DFT results

When orthorhombic MgCo<sub>2</sub>O<sub>4</sub> (Pmmn, orthorhombic) (ε<sub>biax</sub> = -1.2% in the (100) plane) is calculated with r²SCAN, the first-shell Mg bond distance (max.) is 2.167 angstrom and the strain perpendicular to the (100) plane is 0.610 %.

We ran r²SCAN on monoclinic Mg<sub>3</sub>Zn<sub>3</sub>Al<sub>4</sub>N<sub>8</sub> (C2, monoclinic) (+3% strain applied along the [010] axis) and found that its first-shell Mg bond distance (max.) is 2.304 angstrom and its average strain perpendicular to the loading direction is -1.252 %.

We ran r²SCAN on orthorhombic Mg<sub>3</sub>FeSi<sub>2</sub>O<sub>8</sub> (Pmc2<sub>1</sub>, orthorhombic) (+2.25% strain applied along the [010] axis) and found that its first-shell Mg bond distance (max.) is 2.215 angstrom and its average strain perpendicular to the loading direction is -0.570 %.

When MgSnO2 (Imma) (-3.6% uniaxial strain along [010]) is calculated with r2SCAN+D3(BJ), the first-shell Mg bond distance (max.) is 1.967 angstrom and the average strain perpendicular to the loading direction is 1.468 %.

When monoclinic Mg<sub>2</sub>SiGeN<sub>4</sub> (Pc, monoclinic) (ε<sub>biax</sub> = +0.75% in the (010) plane) is calculated with PBEsol, the first-shell Mg bond distance (max.) is 2.126 angstrom and the strain perpendicular to the (010) plane is -0.544 %.